PET-OMAD-S (machine-learned potential) predicts that hcp Sr in P63/mmc has a G_Hill of 6.19 GPa, a VRH Young's modulus of 15.79 GPa, an elastic stiffness coefficient c11 of 20.05 GPa, an elastic stiffness coefficient c12 of 10.87 GPa, an elastic stiffness coefficient c13 of 4.10 GPa and an elastic stiffness coefficient c33 of 27.31 GPa. As measured, Sr (Fm-3m) has a shear modulus of 6.03 GPa. As measured, Sr (fcc, Fm-3m) has a Young's modulus of 15.7 GPa (300 K, annealed). SevenNet-l3i5 (machine-learned potential) gives rhombohedral CdZnAl4O8 in R3m a G_Hill of 64.88 GPa, a VRH Young's modulus of 173.8 GPa, an elastic stiffness coefficient c11 of 282.1 GPa, an elastic stiffness coefficient c12 of 122.6 GPa, an elastic stiffness coefficient c13 of 124.9 GPa and an elastic stiffness coefficient c33 of 311.4 GPa. Stillinger-Weber (force field) gives Hg3S2Te in P63mc a G_Hill of 17.57 GPa, a VRH Young's modulus of 47.70 GPa, an elastic stiffness coefficient c11 of 76.02 GPa, an elastic stiffness coefficient c12 of 44.41 GPa, an elastic stiffness coefficient c13 of 43.00 GPa and an elastic stiffness coefficient c33 of 90.27 GPa. PET-OMAD-S (machine-learned potential) predicts that rhombohedral ordered Sr0.5Ca0.5O in R-3m has a G_Hill of 64.12 GPa, a VRH Young's modulus of 158.8 GPa, an elastic stiffness coefficient c11 of 180.5 GPa, an elastic stiffness coefficient c12 of 57.38 GPa, an elastic stiffness coefficient c13 of 62.04 GPa and an elastic stiffness coefficient c33 of 188.3 GPa.